cubic cesium hexabromohafnate, (111) surface plane, film thickness 12.4 Å by r2SCAN → electron affinity 2.78 eV
monoclinic SbAsO₃ in P2₁/c, 2D form, 3L by rVV10 → electron affinity 2.59 eV
ordered InTe₀.₇₅S₀.₂₅, 2D form by r²SCAN+D3(BJ) (remark: doubtful) → electron affinity 4.29 eV
ordered InSe₀.₂₅S₀.₇₅, 2D form by r2SCAN (remark: doubtful) → electron affinity 4.30 eV
orthorhombic rubidium thallium gold iodide RbTlAu₂I₄ in I222, (010) surface plane, film thickness 8.5 Å by HSE06 → electron affinity 2.83 eV
lithium nickel oxide Li₂NiO₂, (0001)-oriented film, ~10 Å thick by r2SCAN → electron affinity 0.83 eV
monoclinic manganese titanium selenide Mn₂TiSe₄ in Cm, (010) surface plane, film thickness 3.5 Å by HISS → electron affinity 4.12 eV
monoclinic In₃NAsSb in Cm, (010) surface plane, film thickness 4.1 Å by r2SCAN → electron affinity 3.51 eV
trigonal lead manganese chloride PbMn₂Cl₆ in P-31m, (11-20) surface plane, film thickness 9.7 Å by LDA → electron affinity 4.40 eV
tetragonal rubidium magnesium silver telluride RbMgAgTe₂ in I-4m2, (100) surface plane, film thickness 13.4 Å by HISS+SOC → electron affinity 2.48 eV
tetragonal calcium tin selenide Ca₃SnSe₄ in P4/mmm, (110) surface plane, film thickness 14.7 Å by PBEsol → electron affinity 3.16 eV
Mo5S7SeTe2, sheet by r2SCAN (remark: doubtful) → electron affinity 4.20 eV
monoclinic cerium yttrium sulfide CeY₃S₆ in P2₁/m, (010) surface plane, film thickness 3.9 Å by r2SCAN → electron affinity 3.62 eV
monoclinic molybdenum gallium oxide MoGaO₃ in C2/c, (110) surface plane, film thickness 13.4 Å by HSE06 (remark: not the ground state) → electron affinity 3.28 eV
tetragonal chromous bromide (CrBr₂) in P4₂/mnm, (001) surface plane, film thickness 5.6 Å by HISS → electron affinity 4.88 eV
orthorhombic sodium calcium bismuth hydride NaCa₃Bi₂H in Immm, (100) surface plane, film thickness 4.6 Å by LDA → electron affinity 2.33 eV
Sb2SSe2 in R3m, sheet, 3 layers by rVV10 (remark: doubtful) → electron affinity 5.97 eV
monoclinic magnesium cadmium zinc oxide MgCd₂ZnO₄ in C2/m, (010) surface plane, film thickness 4.7 Å by HISS → electron affinity 4.08 eV
rhombohedral Ga₄AlN₂As₃ in R3m, (11-20) surface plane, film thickness 7.3 Å by HISS → electron affinity 3.52 eV
ScAgP₂Se₆, S replacing Se (SSe) in a sheet, substitution level 1/18 by PBEsol → electron affinity 4.08 eV
cubic silver astatide (AgAt) in F-43m, (110) surface plane, film thickness 9.4 Å by PBEsol → electron affinity 3.99 eV
Mg2Zn2Se3Te in Cm, (010) surface, 10.4 Å film by HISS → electron affinity 3.21 eV
ZnGePAs in Cc, (010) surface, 11.8 Å film by OFR2 → electron affinity 4.44 eV
intermetallic SrCaSn, (110)-oriented film, thickness of about 11 Å, with substitution of the outermost Ca by Mg by PBEsol → electron affinity 3.07 eV